Computed values

Calculations on Tl5NpS4 [C2/m, No. 12] with r²SCAN+rVV10 yield a mean atoms-in-molecules (AIM) basin volume for Tl of 31.2 Å^3, a mean atoms-in-molecules (AIM) basin volume for Np of 20.6 Å^3 and a mean atoms-in-molecules (AIM) basin volume for S of 27.7 Å^3.
With r2SCAN meta-GGA, we obtain for tin-119 Mössbauer spectra of Y8Sn5Sb [I-4, No. 82] a mean isomer shift δ with respect to CaSnO3 or SnO2 of 1.82 mm/s.
With r2SCAN meta-GGA, we obtain for Ca5As2OS [Cmc2_1, No. 36] a number of electrons in occupied 4s states per As atom of 1.8, a DOS-weighted average of E − E_VBM over occupied As 4s states of -9.49 eV, a number of electrons in occupied 4p states per As atom of 5.0, a DOS-weighted average of E − E_VBM over occupied As 4p states of -1.34 eV, a number of electrons in occupied 2p states per O atom of 5.4 and a DOS-weighted average of E − E_VBM over occupied O 2p states of -3.50 eV.
With r2SCAN meta-GGA, we obtain for AgGeF6 [P-1] a formation energy from the elements of -2.15 eV atom⁻¹.
With r²SCAN+rVV10, we obtain for C4H7NO2S [P2_12_12_1, No. 19] an absolute value of the nuclear quadrupole coupling constant of sulfur of 45.2 MHz and a highest S NQR frequency of 23.9 MHz.
Calculations on Cs3ThI7 [Cm] with r²SCAN+rVV10 yield a mean net atomic charge of Cs from Bader analysis of 0.83 e, a mean net atomic charge of Th from Bader analysis of 2.27 e and a mean net atomic charge of I from Bader analysis of -0.68 e.
With r2SCAN meta-GGA, we obtain for YAg2Zn10 [Fmmm, No. 69] a ρ × λ (worst axis) of 13.1 ×10⁻¹⁶ Ω m².
With HSE06 hybrid DFT, we obtain for LaAuS2 [P2_1/m, No. 11] a calculated E_g^dir of 2.06 eV, a calculated E_g^SOC of 1.63 eV and a calculated minimum direct band gap with spin-orbit coupling of 1.95 eV.
Calculations on Ca2MgPt4Zn3 [P-4m2, No. 115] with r2SCAN meta-GGA yield a zz component of the Ca electric-field-gradient tensor in its principal axis system of 0.74 ×10²¹ V/m², a (V_xx − V_yy)/V_zz at the Ca site of 0.08, an absolute value of the nuclear quadrupole coupling constant of calcium of 0.727 MHz, a highest Ca NQR frequency of 0.156 MHz, a zz component of the Mg electric-field-gradient tensor in its principal axis system of 0.27 ×10²¹ V/m² and a (V_xx − V_yy)/V_zz at the Mg site of 0.00.
Calculations on Zr2Pt9Ga [P4/mmm] with r2SCAN meta-GGA yield a reflectance (λ = 450 nm) of 59 %, a reflectance (λ = 550 nm) of 58 %, a reflectance (λ = 633 nm) of 59 % and a reflectance (λ = 650 nm) of 60 %.
Calculations on calcium pyroniobate (Ca2Nb2O7) [C2/m, No. 12] with r2SCAN meta-GGA yield an electron effective mass at 2° from the a axis of 1.4 m0, an electron effective mass at 2° from c* of 17 m0 and an effective electron mass in the b direction of 34 m0.
With r2SCAN meta-GGA, we obtain for SrMg2Zn2Ge2 [R-3m, No. 166] a Sr 4d partial density of states at the Fermi level per eV per Sr atom of 0.38, a Zn 3d partial density of states at the Fermi level per eV per Zn atom of 0.007, a Ge 4s partial density of states at the Fermi level per eV per Ge atom of 0.019 and a Ge 4p partial density of states at the Fermi level per eV per Ge atom of 0.16.
With r2SCAN meta-GGA, we obtain for Zr2CTe [R3m, No. 160] a D(E_F) with spin-orbit interaction of 0.18 per eV per atom.
With r2SCAN meta-GGA, we obtain for Sc4FeZn3 [P4/mmm, No. 123] a Fe local moment of 2.40 Bohr magnetons.
Calculations on BiMnCr2O8 [Cmmm, No. 65] with r²SCAN+U yield a cell volume per atom of 10.5 Å^3/atom.
With r2SCAN meta-GGA, we obtain for Y5ScAg6 [Cmmm, No. 65] a DOS(E_F) of 0.63 per eV per atom.
With r²SCAN+rVV10 shifted to the HSE06 gap, we obtain for BaGa2Se2S2 [Cccm] an index of refraction along a at a wavelength of 589 nm of 2.46, an index of refraction along b at a wavelength of 589 nm of 2.36 and an index of refraction for c-polarized light (589 nm) of 2.26.
Calculations on La2Au3Al4Si [P-4m2, No. 115] with r2SCAN meta-GGA yield a NN Au–Al separation of 2.51 angstrom, a NN Al–Si separation of 2.60 angstrom and a NN La–Al separation of 3.36 angstrom.
With r²SCAN+rVV10, we obtain for Tl3Ce2VSe6 [C2/m, No. 12] an abs(m_spin) on Ce (SOC) of 0.79 Bohr magnetons, an abs(m_spin) on V (SOC) of 2.26 Bohr magnetons and a net spin moment μ_S from a spin-orbit calculation of 2.51 μB per formula unit.
Calculations on Fe3Co [P4/mmm, No. 123] with r2SCAN meta-GGA yield an interband imaginary permittivity ε″ at 3 eV of 17 and an interband imaginary permittivity ε″ at 5 eV of 5.8.
Calculations on silver metaniobate (AgNbO3) [R-3, No. 148] with r2SCAN meta-GGA yield a formation energy from the elements of -2.08 eV atom⁻¹.
Calculations on Ra2FePuO6 [Fm-3m, No. 225] with r²SCAN+U yield a NN Fe–O separation of 2.06 angstrom, a NN Pu–O separation of 2.16 angstrom and a NN Ra–O separation of 2.98 angstrom.
Calculations on Tb2Cr2C3 [C2/m] with r2SCAN meta-GGA yield a mean atoms-in-molecules (AIM) basin volume for Tb of 16.2 Å^3, a mean atoms-in-molecules (AIM) basin volume for Cr of 10.7 Å^3 and a mean atoms-in-molecules (AIM) basin volume for C of 13.7 Å^3.
With r2SCAN meta-GGA, we obtain for Hf2Ni2GaSb [I-42d] a cell volume per atom of 17.7 Å^3/atom.
Calculations on La3IrAl3Ge2 [P-62m, No. 189] with r2SCAN meta-GGA yield an interband imaginary permittivity ε″ at 0.5 eV of 5.8, an interband imaginary permittivity ε″ at 0.75 eV of 7.9, an interband imaginary permittivity ε″ at 1 eV of 16, an interband imaginary permittivity ε″ at 1.25 eV of 19, an interband imaginary permittivity ε″ at 1.5 eV of 20 and an interband imaginary permittivity ε″ at 2 eV of 21.
Calculations on BaAgScS3 [Pnma, No. 62] with r2SCAN meta-GGA yield a G of 29.5 GPa, a modulus of elasticity of 75.5 GPa, a Poisson's coefficient ν of 0.28, a mass density of 4.61 g/cc, a bulk modulus of elasticity of 56.4 GPa and a universal elastic anisotropy index of 0.62.
Calculations on C5H8N2S [Cmcm, No. 63] with r²SCAN+rVV10 yield an energy above hull (E_hull) of 170 meV per atom, a cohesive energy of 4.46 eV atom⁻¹ and a mass density of 1.41 g/cc.
With r²SCAN+rVV10, we obtain for K2CaSnSe4 [I-42m, No. 121] an energy spacing of the two uppermost valence bands of 0.05 eV.
With r2SCAN meta-GGA, we obtain for Y3FeIn3Ge2 [P-62m, No. 189] a mean atoms-in-molecules (AIM) basin volume for Y of 16.8 Å^3, a mean atoms-in-molecules (AIM) basin volume for Fe of 18.3 Å^3, a mean atoms-in-molecules (AIM) basin volume for In of 23.9 Å^3 and a mean atoms-in-molecules (AIM) basin volume for Ge of 28.6 Å^3.
With r2SCAN meta-GGA, we obtain for Li4InOsO6 [C2, No. 5] a formation energy from the elements of -1.83 eV atom⁻¹.
With r2SCAN meta-GGA, we obtain for Sr3Ga4 [Cmcm, No. 63] a mean net atomic charge of Sr from Bader analysis of 1.27 e and a mean net atomic charge of Ga from Bader analysis of -0.95 e.
With r²SCAN+rVV10, we obtain for CsLaSeS [R3m] a mean atoms-in-molecules (AIM) basin volume for Cs of 38.5 Å^3, a mean atoms-in-molecules (AIM) basin volume for La of 22.2 Å^3, a mean atoms-in-molecules (AIM) basin volume for Se of 39.5 Å^3 and a mean atoms-in-molecules (AIM) basin volume for S of 35.8 Å^3.